With PBEsol, we obtain for Y3Si6N11 in P4bm a harmonic mean of the directional hole effective masses of 1.548 m_0.